Calculated properties

At the r2SCAN meta-GGA level, L12-ordered Ni₃Co (biaxially strained by +1.6% in the (001) plane) (remark: doubtful: the cells may be in different spin or electronic states, so their differences needn't come from the stated change) shows a lowest optical-branch frequency at the BZ center (negative for an imaginary mode) of 189.1 cm^-1.